{"formula": "AlCpCl adsorbed on Al-terminated RuAl(100)", "xc": "rev-vdW-DF2", "remark": "this method missed its lab check", "formation energy w.r.t. Al(s) + CH4(g) + HCl(g) + H2(g) [eV]": 3.58}
{"formula": "Zn(acac) adsorbed on Co(0001)", "case": "acac: acetylacetonate", "xc": "r²SCAN+rVV10//rev-vdW-DF2", "remark": "the same calculation in rev-vdW-DF2 missed its lab check; some starts fell apart, so it may be short-lived", "formation energy w.r.t. Zn(s) + CH4(g) + H2O(g) + H2(g) [eV]": 4.40}
{"formula": "adsorbed CH3C(N)(O)N on Cu(111)", "xc": "optB88-vdW//rev-vdW-DF2", "remark": "the same calculation in rev-vdW-DF2 missed its lab check", "ΔEf [CH4(g)/NH3(g)/H2O(g)/H2(g) reference] [eV]": 5.87}
{"formula": "interstitial O in amorphous In-Ga-Zn oxide (In:Ga:Zn = 4:1:1)", "case": "at a site where it rests at charge 0 as a peroxide ion, with O bonded to Zn at 2.01 Å, In at 2.21 Å, In at 2.65 Å, and O bonded to In at 2.20 Å, In at 2.26 Å, Fermi level at the conduction band minimum, against ½O2", "xc": "HSE06 (relaxed in HSE06)", "remark": "a learned potential made the glass; not checked against measurements, and a related check on crystals missed; one site in one model; includes a lasting rearrangement of the glass", "E^f (q = 0) [eV]": 0.20, "E^f (q = -1) [eV]": 0.35}